{"compound": "gallium arsenide", "space_group": "F-43m", "system": "(111) coherent twin boundary, rotation-type twin", "method": "PBEsol on r2SCAN geometries", "step in an electron's potential energy across the fault (going towards the cation face) [eV]": -0.002}
{"compound": "silicon carbide", "space_group": "P63mc", "system": "(0001) 1SSF(4,2), 6H polytype, Zhdanov notation read towards the Si face, 3% tensile strain normal to the plane, work against the constant normal stress included", "method": "PBEsol on r2SCAN geometries", "step in an electron's potential energy across the fault (going towards the cation face) [eV]": 0.000}
{"compound": "boron nitride", "space_group": "F-43m", "system": "hexagonal stacking inclusion, four layers thick, on (111), for the pair of bounding faces", "method": "PBEsol on r2SCAN geometries", "step in an electron's potential energy across the fault (going towards the cation face) [eV]": 0.169}
{"compound": "cadmium sulfide", "space_group": "F-43m", "system": "hexagonal stacking inclusion, four layers thick, on (111), for the pair of bounding faces", "method": "LDA on r2SCAN geometries", "step in an electron's potential energy across the fault (going towards the cation face) [eV]": 0.117}